We ran ωB97M-V//r²SCAN+rVV10 with a CCSD(T) cluster correction on the etch step (*O)Si(CH3)3 + HF(g) + HF(g) → *OH + HF(g) + SiF(CH3)3(g) (HF breaking the last Si-O back bond, with a second HF as the proton's relay) on TMS-capped α-cristobalite SiO2(101) (2.4 OTMS/nm², 2.4 OH/nm²) (in-plane supercell area: 1.63 nm2) (remark: r2SCAN+rVV10 missed its lab check on barriers; a higher saddle may lie on the way) and found that its activation energy from the adsorbed state is 1.64 eV, its TS energy relative to separated reactants is 0.47 eV and its reverse barrier from the adsorbed products is 1.52 eV.
When the reaction PH3(g) → PH2* + H* (dissociative adsorption) at two neighbouring atoms of a step's edge (bare Si and bare Si) on otherwise H-passivated Si(001)-2×1 surface with non-rebonded SB steps (4.73 nm² simulation cell) is calculated with RPBE//r²SCAN+rVV10 (remark: r2SCAN+rVV10 missed its lab check on barriers; a spin crossing wasn't calculated), the activation energy from the adsorbed state is 0.09 eV, the transition state energy with respect to the isolated reactants is -0.27 eV and the barrier for the reverse reaction is 1.57 eV.